Calculated properties

Q: What does PBE give for O$_{4}$SiSn (space group Cmmm, no. 65) (-0.75% equibiaxial strain in (001))?
A: The min. optical phonon freq. at Γ (imag. as negative) is 138.1 cm^-1 and the relative permittivity ε$_{r}$ (electronic contribution, averaged over directions) is 4.117.

Q: What does MACE-MPA-0 (machine-learned potential) give for Sn2Cd4Se3Te3 (space group Cm)?
A: The min. optical phonon freq. at Γ (imag. as negative) is 25.35 cm^-1.

Task: estimate the PET-OMAD-S (machine-learned potential) result for AgBrClLi (space group P3m1, no. 156) (+1% equibiaxial strain in (10-10)).
Answer: min. optical phonon freq. at Γ (imag. as negative) 37.76 cm^-1

Task: estimate the SevenNet-0 (machine-learned potential) result for Co$_{2}$HfPtSi$_{4}$ (space group Pm, no. 6).
Answer: min. optical phonon freq. at Γ (imag. as negative) 64.04 cm^-1